Hf₄TaN₄ (I4/m), (100) surface
functional: DFT-LDA
E_surf: 2.8 J/m2

YPdGa2 (Cmcm), (041) surface
functional: r2SCAN+rVV10
E_surf: 1.6 J/m2

SrCaGe (Pnma), (001) surface
functional: r2SCAN meta-GGA
E_surf: 0.7 J/m2

HfRuB2 (Pnma), (101) surface
functional: r2SCAN meta-GGA
E_surf: 2.8 J/m2

Nb₄AlC₃ MAX phase, (101̄0) surface
functional: GGA-PBEsol
E_surf: 2.3 J/m2

Sc3N2 (C2/m), (11-2) surface
functional: r2SCAN meta-GGA
E_surf: 1.3 J/m2

TbRh₂Ge₂ (I4/mmm), (104) surface
functional: r2SCAN meta-GGA
E_surf: 1.4 J/m2

HoZrAl₄ (F4̄3m), (311) surface
functional: r2SCAN meta-GGA
E_surf: 1.6 J/m2

weberite-type La₃TaO₇ (Cmcm), (101) surface
functional: r2SCAN meta-GGA
remark: may be polar
E_surf: 1.1 J/m2

MnNi₇ (P4/mmm), (100) surface
functional: r2SCAN meta-GGA
E_surf: 2.5 J/m2

Ba₂MgAsP (C2/m), (101̄) surface
functional: r2SCAN meta-GGA
E_surf: 0.6 J/m2

AgBi₃ (Imm2), (011) surface
functional: r2SCAN+rVV10
E_surf: 0.5 J/m2

SrZn₂Sb₂ (P3̄m1), (101̄2) surface
functional: r2SCAN+rVV10
E_surf: 0.6 J/m2

HgCd₃Pb₂ (R3̄m), (101̄4) surface
functional: r2SCAN meta-GGA
E_surf: 0.4 J/m2

HfRu3B (Pm-3m), (110) surface
functional: r2SCAN meta-GGA
E_surf: 2.9 J/m2

Ti₄TaIr (C2/m), (201̄) surface
functional: r2SCAN meta-GGA
E_surf: 2.2 J/m2

Cd₂SnSe₄ (I4̄), (001) surface
functional: r2SCAN+rVV10
E_surf: 0.5 J/m2

ZrCrMn (Pm), (021) surface
functional: r2SCAN meta-GGA
E_surf: 2.1 J/m2

MgZnSi2As4 (I-4), (102) surface
functional: r2SCAN+rVV10
E_surf: 0.9 J/m2

CuZn₂GaS₄ (Cm), (010) surface
functional: r2SCAN meta-GGA
E_surf: 0.5 J/m2

La3Cu4Sn4 (Immm), (121) surface
functional: r2SCAN meta-GGA
E_surf: 0.9 J/m2

Pt₅ZnAs (P4/mmm), (113) surface
functional: r2SCAN+rVV10
E_surf: 1.8 J/m2

Cu₂ZnGeTe₃S (Cm), (130) surface
functional: r2SCAN+rVV10
E_surf: 0.5 J/m2

BaBiBS4 (C2/m), (001) surface
functional: r2SCAN meta-GGA
E_surf: 0.2 J/m2